DFT results

Formula & Case & Functional & Remark & C_Q(¹⁷O) [MHz] & Quadrupolar asymmetry parameter η$_{Q}$ \\
\hline
amorphous InGaZnO$_{4}$ quenched at 270 K/ps & O atom (bonded to 1 In and 2 Ga at 1.86 to 2.12 Å), quenched sample no. 6, free of defects & r2SCAN & such values missed their lab check; a learned potential made the glass & 5.53 & 0.52 \\